Calculated properties

DFT (PBE) predicts that CrNiPt2Cd2 [R3m] (remark: not the ground state) has a heat of formation of 0.20 eV per atom. DFT (PBE) predicts that 15R-carborundum [R3m, rhombohedral] (remark: doubtful: it includes the strain energy of another functional's geometry) has a heat of formation of -0.27 eV per atom. When SiC (R3m) is measured, the formation enthalpy is -65.6 kJ/mol (15R, 298 K). DFT-LDA gives Ga₂NP [R3̄m, rhombohedral] a heat of formation of 0.00 eV per atom. LAK gives Au₂Mg [I4/mmm, tetragonal] a heat of formation of -0.42 eV per atom.